Computed values

We ran r²SCAN on LiY2Ti2O5S2 [Immm] and found that its E_form is -3.02 eV per atom. When Tl2CdSe2 [I-42d] is calculated with r²SCAN+rVV10, the E_form is -0.47 eV per atom. We ran r²SCAN+rVV10 on AlB2-type BaGa2 [P6/mmm] and found that its E_form is -0.58 eV per atom. We ran r²SCAN+rVV10 on orthorhombic potassium oxide (K2O) [Pnma] and found that its E_form is -1.20 eV per atom. When K2O (Fm-3m) is measured, the formation enthalpy is -361.5 kJ/mol (298 K). We ran HSE06+D3 on CdGeTe2 [R-3m] and found that its E_form is -0.21 eV per atom. When Li4CuCl5 [Cmmm] is calculated with r²SCAN+rVV10, the E_form is -1.79 eV per atom. When cubic lithium calcium germanide (Li2CaGe) [Fm-3m] is calculated with r²SCAN, the E_form is -0.49 eV per atom. We ran r²SCAN on ZrOsSb [F-43m] and found that its E_form is -0.47 eV per atom.